Barium incorporated on the strontium sublattice (BaSr) in SrAgSi [P6_3/mmc, #194] (sublattice concentration 1/8) was studied in DFT-PBEsol, where its mean density of states in a window of roughly ±0.4 eV centred on E_F equals 0.700 states/eV per atom. Within TM, the (010) surface of CaO2 [C2/c] (7.1 Å film) is found to have a VBM depth below vacuum of 4.2 eV. Zr substituting for Ti in TiCoPtAl [I-4m2] (1 in 8) was studied in DFT-r2SCAN (remark: doubtful: the average over energy may be far from the value at the Fermi level itself, and can even change the other way), where its mean density of states in a window of roughly ±0.4 eV centred on E_F equals 0.522 states/eV per atom. Within DFT-HSE06, K2TaNbO6 [Cm, #8] is found to have a computed widest band gap in the vicinity of the Fermi level of 3.550 eV and a computed energy of the lowest unoccupied state relative to the highest occupied state of 3.550 eV. Measurements on KTa0.5Nb0.5O3 (alloy) find a band gap of 3.6 eV. Within PET-OMat-S+D3(BJ) (machine-learned potential), Rh substituting for Zn (site 2 of 3) in 6H-ZnS [P63mc] (1 in 18) is found to have a substitutional energy of 3.0 eV. Rhodium incorporated on the germanium sublattice (RhGe) in Hf3Ge2 [P4/mbm, #127] (sublattice concentration 1/12) was studied in DFT-PBEsol, where its substitutional energy equals 0.9 eV. Within DFT-r2SCAN, Hg3S2Te (010) [Cc, #9] (13.0 Å thick film) is found to have an electron affinity (EA) of 4.8 eV. Within r2SCAN+SOC, face-centered cubic Pt is found to have a mean density of states in a window of roughly ±0.4 eV centred on E_F of 1.405 states/eV per atom. Scandium incorporated on the titanium sublattice (ScTi) in TiNb2Pt [P4_2/mmc, #131] (sublattice concentration 1/8) was studied in DFT-r2SCAN, where its mean density of states in a window of roughly ±0.4 eV centred on E_F equals 0.791 states/eV per atom. Neutral antisite zinc on the scandium sublattice (ZnSc) in Ca3Sc3ZnS8 [R-3m, #166] (60-atom supercell, referenced to the pure elements) was studied in DFT-PBEsol, where its E_form equals 3.4 eV. Within N12, ScO (11-20) [R-3m, #166] (8.2 Å thick film) (remark: doubtful: it includes the strain energy of another functional's geometry) is found to have a γ_surf of 1.1 J m⁻². Lanthanum incorporated on the barium sublattice (LaBa) in CsLi2BaBr5 [P4/mmm, #123] (sublattice concentration 1/4) was studied in DFT-PBEsol, where its length of lattice vector a equals 5.200 Å, its c-axis length equals 9.973 Å, its ⟨d⟩ from the doped site to its 8 NNs equals 3.146 Å and its per-atom volume change ΔV/V_0 equals -1.933 %. The (010) surface of InGa4AsSb4 [Cm] (8.6 Å film) was studied in DFT-HSE06, where its electron affinity (EA) equals 3.7 eV. Within HISS, Y4Ru3Ni [I4/mmm, #139] is found to have a computed band-gap energy of 0.0 eV. Zr2W2C3 (11-20) [R-3m, #166] (7.8 Å thick film) was studied in HSE12s (remark: doubtful: it includes the strain energy of another functional's geometry), where its γ_surf equals 3.2 J m⁻². Within DFT-PBEsol, the (10-11) surface of NiSn [P6/mmm] (11.4 Å film) is found to have a mean density of states in a window of roughly ±0.2 eV centred on E_F of 0.633 states/eV per atom. Within DFT-r2SCAN, neutral antisite cadmium on the arsenic sublattice (CdAs) in CdSnAs2 [P-4m2, #115] (32-atom supercell, referenced to the pure elements) (remark: doubtful) is found to have an E_form of 1.3 eV. YTaO4 (100) [Pmn2_1, #31] (5.3 Å thick film) was studied in MACE-MPA-0 (machine-learned potential), where its γ_surf equals 0.9 J m⁻². Hafnium incorporated on the zirconium sublattice (HfZr) in ZrCuAl [Imma, #74] (25% Hf doping) was studied in DFT-PBEsol, where its mean density of states in a window of roughly ±0.4 eV centred on E_F equals 0.932 states/eV per atom. Ru2RhPt (110) [P4mm, #99] (7.6 Å thick film) was studied in DFT-PBEsol, where its work function Φ equals 5.3 eV. Within DFT-r2SCAN, indium incorporated on the magnesium sublattice (InMg) in Ba2SrMg [P4/mmm, #123] (sublattice concentration 1/8) is found to have a substitutional energy of -1.1 eV. Within DFT-PBEsol, rhodium incorporated on the magnesium sublattice (RhMg) in B4 MgSe (sublattice concentration 1/24) is found to have a total magnetization of the cell of 3 μ_B and a maximum local spin moment of 1.603 μ_B. Within MS0, TiNb [Pm-3m, #221] is found to have a mean density of states in a window of roughly ±0.2 eV centred on E_F of 1.992 states/eV per atom and an average v_F of 3.877 10⁵ m/s. Phosphorus incorporated on the selenium sublattice (PSe) (site 1 of 2) in Pb3SSe2 [P-1, #2] (sublattice concentration 1/8) was studied in DFT-PBEsol (remark: doubtful), where its substitutional energy equals 1.5 eV. A two-dimensional (2D) nanosheet of InGaSe2 [P3m1, #156] (2 layers thick) was studied in r2SCAN+D3(BJ), where its computed band-gap energy equals 1.5 eV. Within r2SCAN-L, Nb2AgF12 [P-1, #2] (remark: doubtful: it includes the strain energy of another functional's geometry) is found to have a heat of formation of -2.8 eV/atom. In5N2P3 (010) [Cm, #8] (7.8 Å thick film) was studied in DFT-r2SCAN, where its VBM depth below vacuum equals 5.4 eV. ScBiO3 (100) [Pnma, #62] (5.8 Å thick film) was studied in r2SCAN+D3(BJ), where its VBM depth below vacuum equals 5.6 eV. A neutral indium vacancy (VIn) (next to 1 As and 3 P) in In4P3As [Pmm2, #25] (32-atom host supercell) was studied in DFT-PBEsol, where its computed widest band gap in the vicinity of the Fermi level equals 0.326 eV and its computed energy of the lowest unoccupied state relative to the highest occupied state equals 0.000 eV. Sc5CO5 [C2/m] was studied in DFT-r2SCAN, where its mean density of states in a window of roughly ±0.4 eV centred on E_F equals 0.183 states/eV per atom. Within PET-MAD-S 1.6 (machine-learned potential), a neutral niobium vacancy (VNb) (site 3 of 3) in Hf5Nb3CN7 [Pm, #6] (32-atom supercell, referenced to the pure elements) is found to have an E_form of 0.5 eV. Within SOGGA, Te substituting for S in K2MoO2S2 [C2/c] (1 in 8) (remark: doubtful: it includes the strain energy of another functional's geometry) is found to have a substitutional energy of 1.2 eV.